{"formula": "zinc blende GaN co-doped with 4.17% Mg and 4.17% Zr on the cation sites", "case": "relaxed lattice parameters and positions (zero stress), one Ga44Mg2Zr2N48 SQS, no configurational averaging", "xc": "DFT (LDA)", "remark": "the same calculation in HSE06 missed its lab check", "computed energy gap (counting any defect levels) [eV]": 1.69}
{"formula": "elementary step AlBr3* + * → AlBr2* + Br* on W(110)", "xc": "harmonic transition-state theory on optB88-vdW//rev-vdW-DF2", "remark": "the same calculation in rev-vdW-DF2 missed its lab check on barriers; a bond is so stretched that an adsorbate may be little more than its pieces", "log10 of the reverse rate constant in s⁻¹ at 300 °C, per site at unit coverages": 6.6}